r2SCAN+rVV10 gives the reaction WF6 → WF5* + F* (dissociative adsorption) on bare Cu2O(111) (periodic cell with a 1.24 nm² cross section) an E_HOMO − E_vac of the slab before the reaction step of -5.20 eV and a vacuum-aligned lowest empty level of the slab before the surface reaction of -4.31 eV. r2SCAN+rVV10 predicts that the reaction N-H* + AlMe3 → N-AlMe2* + CH4 (first ligand exchange) on (10-10) surface of GaN with one NH2 group on each outermost gallium atom and one hydrogen atom on each outermost nitrogen atom (periodic cell with a 0.99 nm² cross section) has an E_HOMO − E_vac of the slab before the reaction step of -5.08 eV, a vacuum-aligned lowest empty level of the slab before the surface reaction of -2.52 eV, an E_HOMO − E_vac of the slab after the reaction step with any gaseous product removed of -5.57 eV and a post-reaction slab LUMO (vs. vacuum, any volatile product removed) of -3.29 eV. r2SCAN+rVV10 gives the etch step (*Ge)(*Si)(*SiCl)GeCl + H(g) → (*Si)(*SiCl)GeHCl + *Ge• (H• breaking the Ge-Ge back bond) on (2×1)-reconstructed Si0.5Ge0.5(100) surface with each dimer atom terminated by one chlorine atom (at a site with one Ge that starts bonded to Cl at 2.16, Si at 2.40, Si at 2.47 and Ge at 2.44 Å, whose 2.44 Å bond breaks, 1.22 nm² cell) (remark: its k-points omit Γ, so the gap may be too wide; one random arrangement of the alloy) an E_HOMO − E_vac of the slab before reaction of -6.30 eV and a LUMO level of the slab before the etch step (E_vac = 0) of -4.82 eV. r2SCAN+rVV10 predicts that the reaction O-AlMe2* + iPrOH → O-AlMe(OiPr)* + CH4 (co-reactant's ligand exchange; following O-H* + AlMe3 → O-AlMe2* + CH4; the grafted Al is bonded to one O and one OH of the surface) on (101) face of α-cristobalite (SiO2) bearing 4.9 single silanols (≡Si–OH) per square nanometre (periodic cell with a 1.63 nm² cross section) has an E_HOMO − E_vac of the slab before the reaction step of -6.67 eV, a vacuum-aligned lowest empty level of the slab before the surface reaction of -1.56 eV and a Δμ_⊥ per cell (TS minus unreacted surface, positive toward vacuum) of 0.66 e Å. r2SCAN+rVV10 gives the etch step (*Si)3Si(OH) + HF(g) + HF(g) → (*Si)2SiF(OH) + *SiH + HF(g) (HF breaking the Si-Si back bond, with a second HF as the proton's relay) on Si(111), with one OH on each top Si atom (1.15 nm² cell) (remark: its k-points omit Γ, so the gap may be too wide) an E_HOMO − E_vac of the slab before reaction of -4.56 eV, a LUMO level of the slab before the etch step (E_vac = 0) of -3.26 eV, a vacuum-referenced energy of the slab's highest occupied state after reaction and desorption of any volatile product of -4.92 eV and an E_LUMO of the reacted slab (E_vac = 0, any gas product removed) of -3.53 eV. r2SCAN+rVV10 predicts that the reaction N-SiH(NH2)2* + NH3 → N-Si(NH2)3* + H2 (co-reactant's ligand exchange; following N-H* + SiH2Cl2 → N-SiH2Cl* + HCl and then N-SiH2Cl* + NH3 → N-SiH2(NH2)* + HCl and then N-SiH2(NH2)* + NH3 → N-SiH(NH2)2* + H2; the grafted Si is bonded to one NH of the surface) on β-Si3N4(0001) with NH2 at 6.0 × 10¹⁴ cm⁻² and NH at 6.0 × 10¹⁴ cm⁻² (periodic cell with a 1.50 nm² cross section) has an E_HOMO − E_vac of the slab before the reaction step of -4.58 eV, a vacuum-aligned lowest empty level of the slab before the surface reaction of -0.72 eV and a Δμ_⊥ per cell (TS minus unreacted surface, positive toward vacuum) of 0.21 e Å. r2SCAN+rVV10 predicts that the reaction O-SiHCl2* + H2O → O-SiHCl(OH)* + HCl (co-reactant's ligand exchange; following O-H* + SiHCl3 → O-SiHCl2* + HCl; the grafted Si is bonded to one O of the surface) on hydroxylated α-Al2O3(0001) slab carrying 15.3 bridging OH groups per square nanometre (periodic cell with a 1.37 nm² cross section) has an E_HOMO − E_vac of the slab before the reaction step of -6.31 eV, a vacuum-aligned lowest empty level of the slab before the surface reaction of -0.97 eV, an E_HOMO − E_vac of the slab after the reaction step with any gaseous product removed of -6.41 eV and a post-reaction slab LUMO (vs. vacuum, any volatile product removed) of -1.08 eV. r2SCAN+rVV10 gives the etch step (*Ge)2(*GeI)GeI + H2O(g) → (*Ge)2(*GeI)Ge(OH) + HI(g) (H2O replacing I) on iodine-passivated Ge(100)-2×1 surface with one iodine atom on each dimer atom (periodic slab with a lateral area of 1.28 nm²) (remark: its k-points omit Γ, so the gap may be too wide) an E_HOMO − E_vac of the slab before reaction of -5.54 eV, a LUMO level of the slab before the etch step (E_vac = 0) of -4.41 eV and a vacuum-referenced energy of the slab's highest occupied state after reaction and desorption of any volatile product of -5.49 eV.